Crystal, Space group, Functional, Net magnetic moment [μB per atom]
Ta9Hf7N24, #148, r²SCAN, 0.00
ZrSc2BaS6, #12, r2SCAN+rVV10, 0.00
AgMo6Te6, C2/m, r2SCAN+D4, 0.00
Pd20Mg3Si6, #225, r²SCAN, 0.00
OsMoB2, #26, r²SCAN, 0.00
Sr3Zr2NbN6, C2/m, r2SCAN+rVV10, 0.00
HfIn2N2, #164, r²SCAN, 0.00
TcHg7Mg8Se8S8, #160, r2SCAN+rVV10, 0.00
In15Y15NaAsO48, #1, HSE06, 0.00
Hg2Zr2Hf2CN2, #164, r²SCAN, 0.00
ReCu2Cl6, #2, r2SCAN+rVV10, 0.00
Sc2ThN3, P-3m1, r²SCAN, 0.00
AlTe, P-3m1, r2SCAN+rVV10, 0.00
Y2NiSi3, Fddd, GGA-PBEsol, 0.00
Mo3La2S12, #113, r²SCAN, 0.00
NbTaNa2Te4, #59, r2SCAN+rVV10, 0.00